Simulation summary

Within DFT-r2SCAN, Rh-site Au in Al3CoCuRh [C2] (1-in-4 replacement) is found to have a mean density of states in a window of roughly ±0.4 eV centred on E_F of 0.411 states/eV per atom. Within PBEsol+D3(BJ), a neutral missing S atom (4-fold site) in a sheet of S3Sn2 (30-atom supercell) is found to have an ionisation energy of 5.24 eV. The (010) surface of Mn3Fe2Co [Cmm2] (3.9 Å film) was studied in HSE12, where its computed bandgap energy equals 0.00 eV. Within DFT-r2SCAN, C3MnSc3 [Cmcm] is found to have a mean density of states in a window of roughly ±0.4 eV centred on E_F of 0.528 states/eV per atom. Within vdW-DF2, a (101)-oriented La2O2Sn3Y4 surface [I4/mmm] (9.1 Å thick layer) is found to have a mean density of states in a window of roughly ±0.2 eV centred on E_F of 0.699 states/eV per atom. Within DFT-PBEsol, Au-site Cd (10-fold site) in Au6Pd [P4/mmm] (1-in-24 replacement) is found to have a substitution energy E_sub of -0.76 eV. In-site Cd in In2PPt8 [Cmmm] (1-in-6 replacement) was studied in DFT-PBEsol, where its mean density of states in a window of roughly ±0.4 eV centred on E_F equals 0.501 states/eV per atom. a (110)-oriented BiFr3 surface [Fm-3m] (13.3 Å thick layer) was studied in DFT-r2SCAN, where its electron affinity (EA) equals 1.99 eV. Mo-site Ge in MoN [P3m1] (1-in-18 replacement) was studied in OFR2, where its mean density of states in a window of roughly ±0.4 eV centred on E_F equals 0.520 states/eV per atom. The (100) surface of LaPdZnGa2 [I-4m2] (8.7 Å film) was studied in HSE12s, where its mean density of states in a window of roughly ±0.2 eV centred on E_F equals 0.431 states/eV per atom. a (11-20)-oriented Pb3Se2Te surface [P-3m1] (8.8 Å thick layer) was studied in vdW-DF2, where its ionisation energy equals 5.02 eV. Within DFT-HSE06, a (10-10)-oriented film of ScZr8 (~7 Å thick ({11-20} of the parent hexagonal lattice), outermost Zr replaced by Ta) is found to have a vacuum work function of 4.59 eV.